compound	theory	remark	result
rock salt-type hafnium carbide (001)–lanthanum(111) interface	r2SCAN+rVV10	-	ideal work of separation 2.13 J/m2; effective work of adhesion min(W_sep, 2γ_metal) 1.70 J/m2; contact angle 0 degrees; metal–substrate distance 2.55 Å
Ag3Hf/amorphous alumina interface	r2SCAN with HSE06 band edges	a learned potential made the glass; doubtful	hole barrier height 4.436 eV